1. amorphous Si3N4 with NH2 and NH surface densities of 4.3 and 4.3 nm⁻², etch step (*N)3SiF + HCl(g) → (*N)2SiClF + *NH (HCl breaking the Si-N back bond), Si site with initial bond lengths Si-F 1.61 Å and Si-N 1.74, 1.74, 1.75 Å, breaking the 1.74 Å bond, 1.16 nm² cell: HSE06-D3(BJ)//r²SCAN+rVV10 (remark: one patch of a glass that a learned potential made; one site of one small amorphous model; the saddle covers only a later part of the step; the surface is metastable, as it has a lower form) theoretical gap of the thin slab with its surface states (at the transition state) 4.34 eV
2. amorphous SiO2 with 1.4 free OH per nm², etch step (*O)2SiF2 + HF(g) → (*O)SiF3 + *OH (HF breaking the Si-O back bond, with a neighbouring group of the surface as the proton's relay; once the site has reacted with 1 HF), at the Si that starts bonded to F at 1.58, F at 1.58, O at 1.59 and O at 1.60 Å, whose 1.60 Å bond breaks, 1.45 nm² cell: HSE06-D3(BJ)//r²SCAN+rVV10 (remark: one patch of a glass that a learned potential made; one site of one small amorphous model; the surface is metastable, as it has a lower form) theoretical gap of the thin slab with its surface states (before the step) 7.01 eV, highest occupied level of the slab (before the step, relative to vacuum) -9.08 eV, lowest unoccupied level of the slab (before the step, relative to vacuum) -2.07 eV
3. Si(100)-2×1 surface with one OH and one H per dimer and all OH groups aligned on one side of the row, reaction O-H* + AlCl3 → O-AlCl2* + HCl (first ligand exchange), 1.18 nm² surface cell: HSE06-D3(BJ)//r²SCAN+rVV10 (remark: its k-points omit Γ, so the gap may be too wide) theoretical gap of the thin slab with its surface states (before the step) 1.99 eV, highest occupied level of the slab (before the step, relative to vacuum) -5.25 eV, lowest unoccupied level of the slab (before the step, relative to vacuum) -3.26 eV, theoretical gap of the thin slab with its surface states (at the transition state) 1.99 eV, theoretical gap of the thin slab with its surface states (after the step, with any gaseous product gone) 1.98 eV, highest occupied level of the slab (after the step, with any gaseous product gone, relative to vacuum) -6.15 eV